We ran r2SCAN meta-GGA on MgZr5P6 (C2/m, monoclinic) and found that its colour CIELAB (L*) is 67, its colour CIELAB (a*) is -2, its colour CIELAB (b*) is -1 and its colour CIELAB (C*) is 2. When MnCoIrSn (F-43m) is calculated with r2SCAN meta-GGA, the colour CIELAB (L*) is 72, the colour CIELAB (a*) is -4, the colour CIELAB (b*) is -4 and the colour CIELAB (C*) is 6. We ran r2SCAN meta-GGA on MgTa2Ni9 (P4/mmm, tetragonal) and found that its colour CIELAB (L*) is 83, its colour CIELAB (a*) is 1, its colour CIELAB (b*) is 0.00 and its colour CIELAB (C*) is 1. When Sc2HfCu (P4/mmm, tetragonal) is calculated with r2SCAN meta-GGA, the colour CIELAB (L*) is 76, the colour CIELAB (a*) is 4, the colour CIELAB (b*) is 5 and the colour CIELAB (C*) is 6. We ran r2SCAN meta-GGA on skutterudite NdOs4Sb12 and found that its colour CIELAB (L*) is 74, its colour CIELAB (a*) is 0.00, its colour CIELAB (b*) is -4 and its colour CIELAB (C*) is 4. We ran r2SCAN meta-GGA on Sc3RuPt2 (P4/mmm, tetragonal) and found that its colour CIELAB (L*) is 74, its colour CIELAB (a*) is 9, its colour CIELAB (b*) is 9 and its colour CIELAB (C*) is 13. When HfMnPt6 (P4/mmm, tetragonal) is calculated with r2SCAN meta-GGA, the colour CIELAB (L*) is 81, the colour CIELAB (a*) is -1, the colour CIELAB (b*) is -1 and the colour CIELAB (C*) is 1. We ran r2SCAN meta-GGA on CrRu3Ga2 (P4/mmm) and found that its colour CIELAB (L*) is 79, its colour CIELAB (a*) is 4, its colour CIELAB (b*) is 0.00 and its colour CIELAB (C*) is 4. When Sr2Au5Al3 (Ibam) is calculated with r2SCAN meta-GGA, the colour CIELAB (L*) is 87, the colour CIELAB (a*) is 1, the colour CIELAB (b*) is 4 and the colour CIELAB (C*) is 4. When CaScZn2 (P4/mmm, tetragonal) is calculated with r2SCAN meta-GGA, the colour CIELAB (L*) is 72, the colour CIELAB (a*) is -3, the colour CIELAB (b*) is -4 and the colour CIELAB (C*) is 5. When Cu2AuGa (I-4m2, tetragonal) is calculated with r2SCAN meta-GGA, the colour CIELAB (L*) is 85, the colour CIELAB (a*) is 5, the colour CIELAB (b*) is 11 and the colour CIELAB (C*) is 12. We ran r2SCAN meta-GGA on Sr4MgAg3 (Pmm2) and found that its colour CIELAB (L*) is 85, its colour CIELAB (a*) is 1, its colour CIELAB (b*) is 2 and its colour CIELAB (C*) is 2. When Ti6RuTe2 (P-62m, hexagonal) is calculated with r2SCAN meta-GGA, the colour CIELAB (L*) is 78, the colour CIELAB (a*) is 3, the colour CIELAB (b*) is 0.00 and the colour CIELAB (C*) is 3. We ran r2SCAN meta-GGA on ThRuGa2 (P21/m) and found that its colour CIELAB (L*) is 78, its colour CIELAB (a*) is -1, its colour CIELAB (b*) is 1 and its colour CIELAB (C*) is 1. When In3Se2 (Fdd2, orthorhombic) is calculated with r²SCAN+rVV10, the colour CIELAB (L*) is 78, the colour CIELAB (a*) is 3, the colour CIELAB (b*) is 2 and the colour CIELAB (C*) is 4. When ordered BaMg0.5Zn1.5Ag2 (P-4m2, tetragonal) is calculated with r2SCAN meta-GGA, the colour CIELAB (L*) is 89, the colour CIELAB (a*) is 0.00, the colour CIELAB (b*) is 2 and the colour CIELAB (C*) is 2. When Sn6SbAs2Te3 (C2/m, monoclinic) is calculated with r²SCAN+rVV10, the colour CIELAB (L*) is 88, the colour CIELAB (a*) is 2, the colour CIELAB (b*) is -3 and the colour CIELAB (C*) is 4. When PdSe2 (R-3m, rhombohedral) is calculated with r²SCAN+rVV10, the colour CIELAB (L*) is 81, the colour CIELAB (a*) is -2, the colour CIELAB (b*) is -3 and the colour CIELAB (C*) is 3. When Ca2RhAu (P4/mmm, tetragonal) is calculated with r2SCAN meta-GGA, the colour CIELAB (L*) is 82, the colour CIELAB (a*) is 4, the colour CIELAB (b*) is 1 and the colour CIELAB (C*) is 4. When LaYPd4Ga2 (P-6m2) is calculated with r2SCAN meta-GGA, the colour CIELAB (L*) is 70, the colour CIELAB (a*) is 19, the colour CIELAB (b*) is 3 and the colour CIELAB (C*) is 19. We ran r2SCAN meta-GGA on CaPd5P2 (Immm, orthorhombic) and found that its colour CIELAB (L*) is 75, its colour CIELAB (a*) is -1, its colour CIELAB (b*) is 5 and its colour CIELAB (C*) is 5. When Ba2Pd3InGa4 (P-4m2, tetragonal) is calculated with r2SCAN meta-GGA, the colour CIELAB (L*) is 83, the colour CIELAB (a*) is -4, the colour CIELAB (b*) is 10 and the colour CIELAB (C*) is 11. We ran r2SCAN meta-GGA on BaZn3Ga4 (P4/mmm, tetragonal) and found that its colour CIELAB (L*) is 83, its colour CIELAB (a*) is -1, its colour CIELAB (b*) is -3 and its colour CIELAB (C*) is 3. We ran r2SCAN meta-GGA on Y6RhCu5 (Cmmm, orthorhombic) and found that its colour CIELAB (L*) is 70, its colour CIELAB (a*) is 5, its colour CIELAB (b*) is 7 and its colour CIELAB (C*) is 8.